First-principles data

Hf substituting for In near the a-HfO2/a-In2O3 interface, depth in a-In2O3 = 3.0 Å, relative to interface 1 by r²SCAN (remark: one site in one model; shallow levels aren't counted; includes a wider rearrangement of the stack) => stable charge with the Fermi level at the VBM of amorphous In2O3 3 e, stable charge with the Fermi level at the CBM of amorphous In2O3 1 e